First-principles data

We ran OFR2 on V4CoOs3 in Im-3m (remark: doubtful: it includes the strain energy of another functional's geometry) and found that its alloy formation enthalpy from the Pm-3m parent compounds VCo and VOs is -27.07 meV/atom.